the Ta$_2$N(11$\bar{2}$$\bar{1}$) [P$\bar{3}$1m]/GeTe(11$\bar{2}$0) [R3m] interface was studied in r2SCAN+rVV10 with HSE06 band edges (remark: this method failed a lab check: a barrier's change between two metals on one substrate), where its hole Schottky barrier equals 0.05 eV.
Within r2SCAN + SOC, tetragonal MgMnSb (P4/nmm, No. 129) is found to have an orbital moment of Mn with magnetisation in the [0 1 −0.49] direction of 0.037 Bohr magnetons and a local orbital moment on Mn for spin quantisation along the a axis of 0.028 Bohr magnetons.
Within r2SCAN+U, monoclinic NiAu$_2$GaO$_6$ (C2/c, No. 15) is found to have a Ni quadrupolar asymmetry parameter η$_Q$ of 0.24, a zz component of the Au electric-field-gradient tensor in its principal axis system of 11.5 ×10²¹ V/m² and an Au quadrupolar asymmetry parameter η$_Q$ of 0.72.
Within r2SCAN with HSE06 band edges, Mo$_\text{Ta}$ in trigonal BaTa$_2$O$_6$ (P$\bar{3}$1m, No. 162) (in the growth regime where the defect forms most readily) (remark: further charges may be stable) is found to have a formation energy with the Fermi level at midgap of 0.72 eV.
Within r2SCAN+rVV10, V$_\text{Ga}^{0}$ in cubic ordered In$_{0.875}$Ga$_{0.125}$P (F$\bar{4}$3m, No. 216) (Ga-rich limit) (remark: ends as P on Ga's site beside a vacancy of P) is found to have an energy of formation of 4.09 eV.
Within HSE06 + SOC, MnAlSi (Pnma) is found to have an intrinsic σ/τ along the a axis at 900 K of 9.9e-05 ×10¹⁸ per Ω m s, an intrinsic b-axis conductivity normalised by the relaxation time τ at 900 K of 0.00014 ×10¹⁸ per Ω m s and a c-axis electrical conductivity per relaxation time σ/τ of the undoped material at 900 K of 7.8e-05 ×10¹⁸ per Ω m s.
Y$_\text{As}$ in chernovite-(Y) (YAsO$_4$) was studied in r2SCAN with HSE06 band edges, where its (4+/3+) defect level above the top of the valence band equals 0.09 eV.
Within r2SCAN, Zr2MnZn (P4/mmm) is found to have a mean Mn spin magnetic moment including the spin polarization it induces of 1.84 Bohr magnetons.